Computed values

* rock salt indium nitride (Fm-3m, #225): HSE06 (remark: doubtful: it includes the strain energy of another functional's geometry) energy per atom referenced to the R3m structure 196.7 meV atom⁻¹
* Ca1 I3 In1 (Cmcm, #63): rVV10 energy per atom referenced to the R3m structure -109.6 meV atom⁻¹